Computed values

A (001)-oriented surface of orthorhombic Ba2Ge [Pnma, orthorhombic] (Ba-terminated, with Ge beneath, from the bulk band edges) was studied in DFT-HSE06, where its VBM depth below vacuum equals 1.97 eV.
The (100) surface of HoFeO3 [Pnma] (ending in 2 O over Ho, from the bulk band edges) was studied in r2SCAN+U (remark: 4f levels left out), where its VBM depth below vacuum equals 6.29 eV.